Sr4Te3 in R-3m, -1% uniaxial strain along [11-20]
functional: DFT-PBEsol
average volume per atom: 39 Å3/atom